Simulation summary

* non-crystalline InGaZnO4, O atom (bonded to 2 In and 1 Ga; 3.92 Å from the defect) at an O vacancy holding two H (charge 0; as two H on metals; the missing O was bonded to 3 In and 1 Zn; nearest metals In at 1.8 Å, Zn at 2.0 Å, In at 2.2 Å, In at 2.6 Å and Ga at 3.5 Å): r2SCAN meta-GGA (remark: such values missed their lab check; a learned potential made the glass; includes a lasting rearrangement of the glass) C_Q(¹⁷O) 5.77 MHz, electric-field-gradient (EFG) asymmetry η 0.42